Simulation summary

crystal  space group  case  theory  remark  result
isolated system of one neutral manganese atom and one neutral zinc atom  -  in the lowest electronic state located  scalar-relativistic r²SCAN  -  excitation energy from the lowest to the next electron configuration found at 0.3 Å 0.06 eV; excitation energy from the lowest to the next electron configuration found at 0.4 Å 0.80 eV; excitation energy from the lowest to the next electron configuration found at 0.45 Å 0.73 eV; excitation energy from the lowest to the next electron configuration found at 0.5 Å 0.27 eV; excitation energy from the lowest to the next electron configuration found at 0.6 Å 0.03 eV; excitation energy from the lowest to the next electron configuration found at 0.7 Å 0.16 eV
HfO4Si  I41/amd  O-site C (C(O))  DD-RSH-CAM  -  closest carbon–oxygen distance, charge state +6 1.21 Å; displacement of C from the lattice site in charge state +6 1.96 Å; closest carbon–oxygen distance, charge state +4 1.12 Å; displacement of C from the lattice site in charge state +4 1.03 Å; closest carbon–silicon distance, charge state 0 1.78 Å; displacement of C from the lattice site in charge state 0 0.19 Å
amorphous Si3N4, surface groups: 4.3 NH2/nm² + 4.3 NH/nm²  -  reaction [C11H19O2]* + RuO4 → [C11H19O2]O2RuO2* at a full inhibitor layer of 2,2,6,6-tetramethyl-3,5-heptanedione (enol) (bound by Hthd + NH2* → C11H19O2* + NH3; 1.7 per nm²), 1.16 nm² of surface per supercell  optB88-vdW//r²SCAN+rVV10  not checked against measurements; its edge-sharing tetrahedra may be unusually reactive; its electronic state is in doubt; one patch of a glass that a learned potential made; the slab has a lower form  activation energy E_a referenced to the adsorbed state 1.12 eV
GaN(0001) with OH on three of every four top Ga atoms and H2O on the fourth, with adsorbed HfCl4  -  associative (non-dissociative) adsorption at 0.95 nm⁻²  HSE06-D3//r²SCAN+rVV10  not checked against measurements; the slab has an unscreened polarization field; the surface is metastable, as it has a lower form; a bond of the surface opens  adsorption energy (negative if bound) -2.41 eV
amorphous InGaZnO4  -  O atom (neighbours Ga at 1.89 Å (which has 4 O), Zn at 1.98 Å (4 O), Zn at 2.07 Å (4 O), In at 2.24 Å (5 O); 3.23 Å from the defect) at an O vacancy (charge +2; the missing O was bonded to 1 In, 1 Ga and 1 Zn; nearest metals Zn at 2.0 Å, Ga at 2.3 Å, In at 2.5 Å, Ga at 3.1 Å and Ga at 3.3 Å), 1 eV broadening, energy scale calibrated to ZnO's measured peak  r²SCAN with a full core hole  not checked against measurements; a learned potential made the glass  O K-edge absorption cross section at the 1st of 3 peaks 1.27 Mb; oxygen K-edge photoabsorption cross section at peak 2 of 3 0.91 Mb; O K-edge NEXAFS cross section at the 3rd of 3 maxima 0.45 Mb
B2Ti  P6/mmm  Ru diffusion by exchange with a vacancy, substitutional on the Ti site, paired with V_Ti  PBEsol on r²SCAN geometries  not checked against measurements; may not be converged with the cell's size  solute–vacancy binding energy (positive = attractive) 0.78 eV
H-covered Si(001)-2×1, strained by +1.5% in its plane  -  reaction H* + H* → H2(g) (recombinative desorption) with one atom from each of two neighbouring top atoms that aren't dimerised (SiH-H and SiH-H), slab model with a 2.44 nm² lateral cell  ωB97M-V//r²SCAN+rVV10  r2SCAN+rVV10 missed its lab check on barriers; a lower path may exist  forward activation energy 3.13 eV; E_a,rev (from adsorbed products) 2.79 eV
α-quartz SiO2(0001) with 9.7 geminal silanols per nm²  -  Al atom (bonded to 2 C and Cl, and to O of the surface) of intact adsorbed AlMe2Cl, coverage 0.70 per nm²  r²SCAN ΔSCF on r²SCAN+rVV10 geometries  not checked against measurements  shift in Al 2p3/2 binding energy from that of Al bonded to 2 C and Cl in gas-phase dimethylaluminum chloride (DMAC) -1.55 eV; initial-state part of the Al 2p3/2 shift (relative to Al bonded to 2 C and Cl in gaseous AlMe2Cl) -0.71 eV; final-state (screening) part of the Al 2p3/2 shift (relative to Al bonded to 2 C and Cl in gaseous AlMe2Cl) -0.84 eV